Simulation summary

| Formula | System | Method | Remark | Result |
|---|---|---|---|---|
| amorphous HfO₂ with 6.7 OH/nm² | reaction O-H* + HfCl4 → O-HfCl3* + HCl at a full inhibitor layer of trichloro(propyl)silane (bound by Si(nPr)Cl3 + H* → SiC3H7Cl2* + HCl; 2.5 per nm²), less one molecule per cell,, 1.19 nm² cell | rev-vdW-DF2//r2SCAN+rVV10 | not checked against measurements; one patch of a glass that a learned potential made | ΔE‡ relative to the separated reactants -0.62 eV; Ea from the adsorbed state 0.88 eV; ΔETS = ETS(with inhibitor) − ETS(without inhibitor), best site on each surface 0.70 eV; final-state energy with products adsorbed, relative to reactants at infinite separation -0.93 eV; reaction energy between isolated reactants and isolated products -0.66 eV |
| amorphous Al₂O₃ with 7.2 OH/nm² | reaction [C2H5O]* + MoF6 → F* + [C2H5O]MoF5 at a full inhibitor layer of ethanol (bound by EtOH + OH* → C2H5O* + H2O; 5.4 per nm²), 1.11 nm² cell, gas at 10 Pa | transition-state theory on rev-vdW-DF2//r2SCAN+rVV10 | not checked against measurements; a higher saddle may lie on the way; from a constrained structure, not a true saddle; one patch of a glass that a learned potential made; the slab has a lower form; with estimated vibrations | log₁₀ of the net reaction rate per surface site (s⁻¹) at 250 °C, side reactions ignored -0.3; log₁₀ of the net reaction rate per surface site (s⁻¹) at 400 °C, side reactions ignored -0.5; log₁₀ of the net reaction rate per surface site (s⁻¹) at 550 °C, side reactions ignored -0.6 |